Calculated properties

With r²SCAN on r²SCAN+rVV10 geometries, we obtain for a surface Ru atom (bonded to 9 Ru, and to O and C of the adsorbate; level with the adsorbate-free surface's top heavy atom; one of 2 alike) beside intact adsorbed CoCp(CO)2 on bare Ru(0001) (coverage 0.99 per nm²) (remark: at best metastable, as a reacted form is lower) a Bader charge on Ru in the ground state of 0.19 e and a Bader atomic charge q(Ru) in the core-hole final state, hole charge counted of -0.12 e.